With HSE06 hybrid DFT, we obtain for Se substituting for S (2-fold site) in CuPS3 [P42/mnm] (1 in 24) a substitution energy of 0.25 eV.
Calculations on a substitutional Ge impurity at the Al site (5-fold site) in Al6CoLa [P4/mmm] (on 1 of 24 sublattice sites) with AM05 (remark: doubtful: it includes the strain energy of another functional's geometry) yield a substitution energy of -0.78 eV.
With HSE06 hybrid DFT, we obtain for a substitutional Nb impurity at the Ta site (site 1 of 3) in MoTaC2 [P3] (on 1 of 9 sublattice sites) (remark: doubtful: it includes the strain energy of another functional's geometry) a substitution energy of 0.09 eV.
Calculations on a substitutional Bi impurity at the Sb site (8-fold site) in ZnCaBaSb2 [Cmc2_1] (on 1 of 12 sublattice sites) with r2SCAN meta-GGA yield a substitution energy of 0.45 eV.
Calculations on a substitutional Cd impurity at the Ga site (site 3 of 3) in Ga7P3As4 [R3] (on 1 of 14 sublattice sites) with r2SCAN meta-GGA yield a substitution energy of 1.55 eV.
Calculations on a substitutional Se impurity at the P site (site 2 of 4) in ordered In0.8Ga0.2P0.8Sb0.2 [Cm] (on 1 of 12 sublattice sites) with BEEF-vdW yield a substitution energy of 0.07 eV.
Calculations on a substitutional Ga impurity at the Cu site (site 1 of 2) in kesterite ZnCu2GeTe4 (on 1 of 10 sublattice sites) with r2SCAN+SOC (remark: doubtful: it includes the strain energy of another functional's geometry) yield a substitution energy of 0.61 eV.
With r2SCAN+D3(BJ), we obtain for a substitutional Bi impurity at the Zr site in ZrTe5 [Cmcm] (on 1 of 6 sublattice sites) (remark: doubtful) a substitution energy of 4.00 eV.
With PET-MAD-S 1.6 (machine-learned potential), we obtain for a substitutional Pd atom in bcc Mo (on 1 of 32 sublattice sites) a substitution energy of 0.59 eV.
Calculations on a substitutional Al impurity at the Mo site in MoAs2 [C2/m] (on 1 of 12 sublattice sites) with r2SCAN meta-GGA yield a substitution energy of 1.43 eV.
Calculations on a substitutional Na impurity at the Zr site in NbZr2HfN4 [P4/mmm] (on 1 of 8 sublattice sites) with TM (remark: doubtful: it includes the strain energy of another functional's geometry) yield a substitution energy of 2.40 eV.
With SevenNet-l3i5 (machine-learned potential), we obtain for a substitutional Se impurity at the S site in chalcopyrite CuBS2 (on 1 of 16 sublattice sites) a substitution energy of 0.50 eV.